Task: estimate the LAK on r²SCAN geometries result for an O atom (bonded to 1 In, 1 Ga and 2 Zn; 1.84 Å from the defect) at interstitial H (charge +1; as a hydroxyl; nearest metals Zn at 2.2 Å, Ga at 2.3 Å, In at 2.4 Å, In at 2.6 Å and Zn at 2.7 Å) in InGaZnO4 with an amorphous structure (remark: such values missed their lab check; a learned potential made the glass).
Answer: ¹⁷O C_Q -2.30 MHz